First-principles data

1. Ge5Si2C (No. 35): LDA density of states within about 0.2 eV of the Fermi level 0.056 states/eV per atom
2. D1a Ni4Mo, +3% biaxial strain in the (001) plane: AM05 density of states within about 0.2 eV of the Fermi level 0.990 states/eV per atom